{"compound": "amorphous In-Zn mixed oxide with a molar In-to-Zn ratio of 1:1", "system": "Zn atom (bonded to 3 O; to 4 O without the defect; 1.80 Å from the defect) at an O vacancy (charge 0; the missing O was bonded to 1 In and 2 Zn; nearest metals In at 1.2 Å, Zn at 1.8 Å, Zn at 1.8 Å, In at 3.4 Å and Zn at 3.5 Å)", "method": "r²SCAN", "remark": "not checked against measurements; a learned potential made the glass; with the core hole its sign may differ", "initial-state Zn 1s binding-energy shift (relative to its element's mean in the defect-free film) [eV]": 0.71, "initial-state Zn 1s binding-energy shift (relative to the same atom without the defect) [eV]": 1.00}
{"compound": "amorphous In-Ga-Zn-O (In:Ga:Zn = 5:1:6)", "system": "Zn atom (bonded to 4 O; 2.54 Å from the defect) at an O vacancy holding two H (charge +2; as one H on metal and a hydroxyl; the missing O was bonded to 2 In and 1 Ga; nearest metals Ga at 1.8 Å, In at 2.3 Å, In at 2.4 Å, Zn at 3.4 Å and Zn at 3.7 Å)", "method": "r²SCAN", "remark": "not checked against measurements; a learned potential made the glass; without the cell's charged background, about 0.2 eV higher per unit of positive charge; with the core hole its sign may differ", "initial-state Zn 1s binding-energy shift (relative to its element's mean in the defect-free film) [eV]": 0.04, "initial-state Zn 1s binding-energy shift (relative to the same atom without the defect) [eV]": -0.08}
{"compound": "amorphous In-Zn mixed oxide with a molar In-to-Zn ratio of 1:2", "system": "Zn atom (bonded to 4 O; to 5 O without the defect; 3.80 Å from the defect) at interstitial H (charge -1; as a hydroxyl; nearest metals Zn at 2.4 Å, Zn at 2.4 Å, In at 2.6 Å, In at 2.7 Å and Zn at 2.7 Å)", "method": "r²SCAN", "remark": "not checked against measurements; a learned potential made the glass; it may ionize in a larger cell; metals trap two of the electrons, and in HSE06 such forms are almost never as stable as charge +1; includes a lasting rearrangement of the glass; without the cell's charged background, about 0.2 eV higher per unit of positive charge; with the core hole its sign may differ", "initial-state Zn 1s binding-energy shift (relative to its element's mean in the defect-free film) [eV]": 0.52, "initial-state Zn 1s binding-energy shift (relative to the same atom without the defect) [eV]": 0.77}
{"compound": "amorphous Ga-Zn mixed oxide with a molar Ga-to-Zn ratio of 1:1", "system": "Zn atom (bonded to 4 O; to 3 O without the defect; 2.55 Å from the defect) at interstitial H (charge -1; as a hydroxyl; nearest metals Zn at 2.4 Å, Zn at 2.4 Å, Zn at 2.5 Å, Zn at 2.6 Å and Ga at 2.7 Å)", "method": "r²SCAN", "remark": "not checked against measurements; a learned potential made the glass; metals trap two of the electrons; includes a lasting rearrangement of the glass; without the cell's charged background, about 0.2 eV higher per unit of positive charge; with the core hole its sign may differ", "initial-state Zn 1s binding-energy shift (relative to its element's mean in the defect-free film) [eV]": -0.04, "initial-state Zn 1s binding-energy shift (relative to the same atom without the defect) [eV]": -0.73}
{"compound": "amorphous Ga-Zn mixed oxide with a molar Ga-to-Zn ratio of 1:5", "system": "Zn atom (bonded to 4 O; 3.70 Å from the defect) at interstitial H (charge -1; as a hydroxyl; nearest metals Zn at 2.4 Å, Zn at 2.5 Å, Zn at 2.5 Å, Zn at 2.6 Å and Ga at 2.8 Å)", "method": "r²SCAN", "remark": "not checked against measurements; a learned potential made the glass; metals trap two of the electrons, and in HSE06 such forms are almost never as stable as charge +1; includes a lasting rearrangement of the glass; without the cell's charged background, about 0.2 eV higher per unit of positive charge; with the core hole its sign may differ", "initial-state Zn 1s binding-energy shift (relative to its element's mean in the defect-free film) [eV]": -0.03, "initial-state Zn 1s binding-energy shift (relative to the same atom without the defect) [eV]": -0.18}
{"compound": "amorphous In-Ga-Zn-O (In:Ga:Zn = 1:3:6)", "system": "Zn atom (bonded to 4 O; 2.86 Å from the defect) at an O vacancy (charge 0; the missing O was bonded to 4 Zn; nearest metals Zn at 1.6 Å, Zn at 1.8 Å, Zn at 1.8 Å, Zn at 2.9 Å and Zn at 3.1 Å)", "method": "r²SCAN", "remark": "not checked against measurements; a learned potential made the glass; with the core hole its sign may differ", "initial-state Zn 1s binding-energy shift (relative to its element's mean in the defect-free film) [eV]": 0.53, "initial-state Zn 1s binding-energy shift (relative to the same atom without the defect) [eV]": 0.27}
{"compound": "amorphous In-Ga-Zn-O (In:Ga:Zn = 1:1:4)", "system": "Zn atom (bonded to 4 O and 1 H; to 4 O without the defect; 1.70 Å from the defect) at an O vacancy with one H 4.2 Å away (charge -1; as H on metal; the missing O was bonded to 4 Zn; the metals nearest to the vacant site are Zn at 1.5 Å, Zn at 1.7 Å, In at 2.1 Å, Zn at 2.7 Å and Zn at 3.3 Å)", "method": "r²SCAN", "remark": "not checked against measurements; a learned potential made the glass; it may ionize in a larger cell; metals trap two of the electrons, and in HSE06 such forms are almost never as stable as charge +1; without the cell's charged background, about 0.2 eV higher per unit of positive charge; with the core hole its sign may differ", "initial-state Zn 1s binding-energy shift (relative to its element's mean in the defect-free film) [eV]": -0.09, "initial-state Zn 1s binding-energy shift (relative to the same atom without the defect) [eV]": -0.01}
{"compound": "amorphous In-Zn oxide (In:Zn = 1:3)", "system": "Zn atom (bonded to 4 O; 2.75 Å from the defect) at interstitial H (charge -1; as a hydroxyl; nearest metals Zn at 2.3 Å, Zn at 2.4 Å, Zn at 2.4 Å, In at 2.7 Å and Zn at 2.8 Å)", "method": "r²SCAN", "remark": "not checked against measurements; a learned potential made the glass; it may ionize in a larger cell; metals trap two of the electrons, and in HSE06 such forms are almost never as stable as charge +1; includes a lasting rearrangement of the glass; without the cell's charged background, about 0.2 eV higher per unit of positive charge; with the core hole its sign may differ", "initial-state Zn 1s binding-energy shift (relative to its element's mean in the defect-free film) [eV]": -0.60, "initial-state Zn 1s binding-energy shift (relative to the same atom without the defect) [eV]": -0.30}
{"compound": "amorphous In-Ga-Zn-O (In:Ga:Zn = 2:1:3)", "system": "Zn atom (bonded to 4 O; to 5 O without the defect; 2.75 Å from the defect) at interstitial H (charge -1; as H on metal; nearest metals Zn at 1.6 Å, Zn at 1.7 Å, Zn at 2.8 Å, Zn at 2.8 Å and Ga at 3.0 Å)", "method": "r²SCAN", "remark": "not checked against measurements; a learned potential made the glass; usually not the lowest form at this charge; without the cell's charged background, about 0.2 eV higher per unit of positive charge; with the core hole its sign may differ", "initial-state Zn 1s binding-energy shift (relative to its element's mean in the defect-free film) [eV]": 0.05, "initial-state Zn 1s binding-energy shift (relative to the same atom without the defect) [eV]": 0.03}
{"compound": "amorphous Ga-Zn oxide (Ga:Zn = 1:2)", "system": "Zn atom (bonded to 4 O; 3.77 Å from the defect) at interstitial H (charge +1; as a hydroxyl; nearest metals Ga at 2.5 Å, Zn at 2.5 Å, Zn at 2.8 Å, Ga at 3.0 Å and Zn at 3.3 Å)", "method": "r²SCAN", "remark": "not checked against measurements; a learned potential made the glass; includes a lasting rearrangement of the glass; without the cell's charged background, about 0.2 eV higher per unit of positive charge; with the core hole its sign may differ", "initial-state Zn 1s binding-energy shift (relative to its element's mean in the defect-free film) [eV]": -0.46, "initial-state Zn 1s binding-energy shift (relative to the same atom without the defect) [eV]": 0.07}
{"compound": "amorphous Ga-Zn oxide (Ga:Zn = 5:1)", "system": "Zn atom (bonded to 5 O; 3.67 Å from the defect) at interstitial H (charge +1; as a hydroxyl; nearest metals Ga at 2.4 Å, Ga at 2.5 Å, Ga at 2.7 Å, Ga at 3.1 Å and Ga at 3.4 Å)", "method": "r²SCAN", "remark": "not checked against measurements; a learned potential made the glass; includes a lasting rearrangement of the glass; without the cell's charged background, about 0.2 eV higher per unit of positive charge; with the core hole its sign may differ", "initial-state Zn 1s binding-energy shift (relative to its element's mean in the defect-free film) [eV]": 0.03, "initial-state Zn 1s binding-energy shift (relative to the same atom without the defect) [eV]": 0.09}
{"compound": "amorphous In-Ga-Zn-O (In:Ga:Zn = 1:2:1)", "system": "Zn atom (bonded to 4 O; 3.41 Å from the defect) at an O vacancy holding two H (charge 0; as two H on metals; the missing O was bonded to 2 In, 1 Ga and 1 Zn; nearest metals Zn at 2.1 Å, In at 2.2 Å, Ga at 2.3 Å, In at 2.4 Å and In at 3.3 Å)", "method": "r²SCAN", "remark": "not checked against measurements; a learned potential made the glass; with the core hole its sign may differ", "initial-state Zn 1s binding-energy shift (relative to its element's mean in the defect-free film) [eV]": 0.34, "initial-state Zn 1s binding-energy shift (relative to the same atom without the defect) [eV]": -0.08}
{"compound": "amorphous In-Zn mixed oxide with a molar In-to-Zn ratio of 2:1", "system": "Zn atom (bonded to 4 O; 3.80 Å from the defect) at an O vacancy holding one H (charge -1; as H on metal; the missing O was bonded to 4 In; nearest metals In at 2.0 Å, In at 2.2 Å, In at 2.3 Å, In at 2.6 Å and Zn at 3.5 Å)", "method": "r²SCAN", "remark": "not checked against measurements; a learned potential made the glass; it may ionize in a larger cell; metals trap two of the electrons, and in HSE06 such forms are almost never as stable as charge +1; without the cell's charged background, about 0.2 eV higher per unit of positive charge; with the core hole its sign may differ", "initial-state Zn 1s binding-energy shift (relative to its element's mean in the defect-free film) [eV]": -0.35, "initial-state Zn 1s binding-energy shift (relative to the same atom without the defect) [eV]": -0.15}
{"compound": "amorphous In-Ga-Zn-O (In:Ga:Zn = 10:1:1)", "system": "Zn atom (neighbours O at 1.92, 2.04 and 2.07 Å; H at 1.65 Å; nearest metal Zn at 3.22 Å; 1.65 Å from the defect) at an O vacancy holding one H (charge -1; as H on metal; the missing O was bonded to 3 In and 1 Zn; nearest metals In at 2.1 Å, In at 2.1 Å, Zn at 2.2 Å, In at 2.6 Å and Zn at 3.7 Å)", "method": "r²SCAN", "remark": "not checked against measurements; a learned potential made the glass; it may ionize in a larger cell; metals trap two of the electrons, and in HSE06 such forms are almost never as stable as charge +1; without the cell's charged background, about 0.2 eV higher per unit of positive charge; with the core hole its sign may differ", "initial-state Zn 1s binding-energy shift (relative to its element's mean in the defect-free film) [eV]": 0.46, "initial-state Zn 1s binding-energy shift (relative to the same atom without the defect) [eV]": 0.53}
{"compound": "amorphous In-Ga-Zn oxide (In:Ga:Zn = 2:1:2)", "system": "Zn atom (bonded to 3 O; to 4 O without the defect; 2.31 Å from the defect) at an O vacancy (charge 0; the missing O was bonded to 2 In and 1 Zn; nearest metals In at 1.9 Å, Zn at 2.3 Å, Zn at 2.6 Å, In at 2.7 Å and Zn at 3.2 Å)", "method": "r²SCAN", "remark": "not checked against measurements; a learned potential made the glass; it may ionize in a larger cell; with the core hole its sign may differ", "initial-state Zn 1s binding-energy shift (relative to its element's mean in the defect-free film) [eV]": 0.21, "initial-state Zn 1s binding-energy shift (relative to the same atom without the defect) [eV]": 0.28}
{"compound": "amorphous In-Zn mixed oxide with a molar In-to-Zn ratio of 5:1", "system": "Zn atom (bonded to 4 O; 3.74 Å from the defect) at an O vacancy (charge 0; the missing O was bonded to 3 In; nearest metals In at 1.6 Å, In at 1.9 Å, In at 2.1 Å, In at 3.6 Å and In at 3.6 Å)", "method": "r²SCAN", "remark": "not checked against measurements; a learned potential made the glass; with the core hole its sign may differ", "initial-state Zn 1s binding-energy shift (relative to its element's mean in the defect-free film) [eV]": -0.21, "initial-state Zn 1s binding-energy shift (relative to the same atom without the defect) [eV]": 0.08}